ordered ScTe0.5Se0.5 in No. 187 by DFT-r2SCAN → single-crystal elastic constant C11 113 GPa, single-crystal elastic constant C12 34.6 GPa, single-crystal elastic constant C13 65.1 GPa, single-crystal elastic constant C33 137 GPa, single-crystal elastic constant C44 67.2 GPa
La6Sb4O12Te3 in Fd-3m by DFT-r2SCAN → density of states effective mass for electrons 1.1 mₑ, effective DOS N_c (T = 300 K) 2.8e+19 per cm³, splitting between the lowest and second-lowest conduction bands 0.00 eV, m_h 0.26 mₑ, hole DOS mass m_dh 0.25 mₑ, effective density of states at the valence band edge at 300 K 3.1e+18 per cm³